With r²SCAN, we obtain for a nearest-neighbor P_In–C_P pair in zinc-blende InP (charge state -1) a Bader effective charge of an individual P atom at a distance of 0.9 Å from the defect center of 0.88 e, an average net Bader charge of 3 indium atoms at a distance of 2.8 Å from the defect centre of 0.90 e, an average net Bader charge of 3 phosphorus atoms at a distance of 3.2 Å from the defect centre of -0.68 e, an average net Bader charge of 6 phosphorus atoms at a distance of 4.2 Å from the defect centre of -0.83 e, an average net Bader charge of 6 indium atoms at a distance of 4.4 Å from the defect centre of 0.81 e and an average net Bader charge of 2 phosphorus atoms at a distance of 4.9 Å from the defect centre of -0.83 e. Calculations on the bound P–vacancy pair, with the vacancy on the Ti site, in cubic TiC [Fm3̄m] (P coordinated to 4 C, host C in off-lattice positions) with r²SCAN yield a net Bader charge of phosphorus of 2.46 e and a P Bader volume of 5.8 Å³. Calculations on interstitial P in TiAl3 [I4/mmm] (most stable site, P next to 5 Al and 4 Ti, host Al displaced off the lattice sites) with r²SCAN yield a net Bader charge of phosphorus of -3.01 e and a P Bader volume of 25.2 Å³.